Simulation summary

At the PBEsol level, As on the Se site (As$_{Se}$) (site 2 of 2) in ordered Mg$_{0.5}$Zn$_{0.5}$Se (Pmc2$_{1}$, orthorhombic) (1 in 16) shows a substitution energy E$_{sub}$ of 2.51 eV. According to optPBE-vdW, Al on the Si site (Al$_{Si}$) (site 1 of 4) in C1 Ge2 Si2 (Imm2, orthorhombic) (1 in 20) (remark: doubtful: it includes the strain energy of another functional's geometry) has a substitution energy E$_{sub}$ of 0.25 eV.